DFT results

Task: estimate the DFT (r2SCAN) result for Ruddlesden–Popper Gd2Ti2O5S2.
Answer: site-averaged Gd spin moment (incl. induced contributions) 7 μ_B

Task: estimate the r²SCAN+U+rVV10 result for RbZnTiCl6 (No. 5).
Answer: site-averaged Ti spin moment (incl. induced contributions) 1 μ_B